Calculated properties

| Formula | Symmetry | Case | Method | Remark | Mean phonon relaxation rate due to defect scattering at 2 THz [ns⁻¹] | Mean phonon relaxation rate due to defect scattering at 3 THz [ns⁻¹] | Mean phonon relaxation rate due to defect scattering at 4 THz [ns⁻¹] | Mean phonon relaxation rate due to defect scattering at 6 THz [ns⁻¹] | Mean phonon relaxation rate due to defect scattering at 8 THz [ns⁻¹] | Mean phonon relaxation rate due to defect scattering at 12 THz [ns⁻¹] |
|---|---|---|---|---|---|---|---|---|---|---|
| 4H-SiC | P63mc | I on C's site, 4H polytype, hexagonal (h) C site, charge +3, no free-carrier scattering, 1e20 defects/cm³ | r²SCAN + T-matrix and Boltzmann transport | this method missed its lab check on dopants that give free carriers; the defect's scattering is probably a little low | 2.2 | 30 | 740 | 79 | 120 | 140 |